First-principles data

[DFT (r2SCAN)] Ga4O2(BO4)(BO3) (Pmn21): atomic volume = 11.2 Å^3/atom
[HSEsol] Cu8In7GaSe8S8 (C2): atomic volume = 22.0 Å^3/atom